Simulation summary

When conduction-band electrons in ordered W₀.₂₅Mo₀.₇₅Te₀.₅Se₁.₅ (space group P3m1) is calculated with r2SCAN + SOC (remark: The undoped crystal's own electrons and holes change the coefficient by 10 μV/K or more up to 10¹⁸ per cm³ at 600 K and up to 10¹⁹ at 900 K, and the second set's often at heavier doping and lower temperature too. Those values hang on the gap, and on giving electrons and holes the same relaxation time. r2SCAN usually makes a gap too narrow. HSE06 gives these bands a gap of 0.83 eV), the highest power factor over relaxation time (300 K) is 9.7 ×10¹⁰ W/(m K² s), the highest power factor over relaxation time (600 K) is 29 ×10¹⁰ W/(m K² s) and the highest power factor over relaxation time (900 K) is 45 ×10¹⁰ W/(m K² s).
When holes in Cu4In3AlSe8 (space group P1) is calculated with HSE06 + SOC, the highest power factor over relaxation time (900 K) is 48 ×10¹⁰ W/(m K² s).
When conduction-band electrons in Ca₂Mg₂CuP₃ (space group P6₃/mmc) is calculated with r2SCAN + SOC (remark: The undoped crystal's own electrons and holes change the coefficient by 10 μV/K or more up to 10¹⁹ per cm³ at 900 K, and the second set's often at heavier doping and lower temperature too. Those values hang on the gap, and on giving electrons and holes the same relaxation time. r2SCAN usually makes a gap too narrow. HSE06 gives these bands a gap of 1.15 eV), the highest power factor over relaxation time (with a coefficient of at least 100 microvolt per K, 600 K) is 32 ×10¹⁰ W/(m K² s).
We ran r2SCAN + SOC on conduction-band electrons in delta-gallium monoselenide and found that its highest power factor over relaxation time (with a coefficient of at least 100 microvolt per K, 300 K) is 17 ×10¹⁰ W/(m K² s).
We ran HSE06 + SOC on p-type carriers in ordered Mg₀.₂Zn₀.₈S (space group P3m1) and found that its highest power factor over relaxation time (300 K) is 5.6 ×10¹⁰ W/(m K² s), its highest power factor over relaxation time (600 K) is 17 ×10¹⁰ W/(m K² s) and its highest power factor over relaxation time (900 K) is 32 ×10¹⁰ W/(m K² s).
We ran HSE06 + SOC on conduction-band electrons in Ba₂YInTe₅ (space group Cmc2₁) and found that its highest power factor over relaxation time (with a coefficient of at least 100 microvolt per K, 300 K) is 3.8 ×10¹⁰ W/(m K² s).
We ran HSE06 + SOC on conduction-band electrons in Ca₂MgBi₂ (space group Cmc2₁) and found that its highest power factor over relaxation time (with a coefficient of at least 100 microvolt per K, 600 K) is 11 ×10¹⁰ W/(m K² s).
We ran r2SCAN + SOC on conduction-band electrons in Rb₂AgVS₄ (space group Fddd) (remark: The undoped crystal's own electrons and holes change the coefficient by 10 μV/K or more up to 10¹⁸ per cm³ at 900 K, and the second set's often at heavier doping and lower temperature too. Those values hang on the gap, and on giving electrons and holes the same relaxation time. r2SCAN usually makes a gap too narrow; The electrons are so heavy that they may hop rather than move in bands, which the calculation assumes) and found that its highest power factor over relaxation time (300 K) is 9.2 ×10¹⁰ W/(m K² s), its highest power factor over relaxation time (600 K) is 14 ×10¹⁰ W/(m K² s) and its highest power factor over relaxation time (900 K) is 14 ×10¹⁰ W/(m K² s).